Computed values

formula  system  functional  remark  stable charge with the Fermi level at the VBM of Si [e]  stable charge with the Fermi level at the CBM of Si [e]
interstitial H near the interface of SiO2 on Si(001) under 1.5% biaxial tension  5.5 Å from interface 1 in a-SiO₂, bonded to 1 O for q = +1 and to 1 Si for q = -1  r2SCAN  one site in one model; shallow levels aren't counted  1  -1
Si dangling bond (two Si and one O back bonds) near the interface of Al-doped HfO₂/SiO₂/Si(001)  depth 0.5 Å in the Si, lower (001) face against SiO₂, interface 4  TASK  one site in one model; shallow levels aren't counted  0.00  -1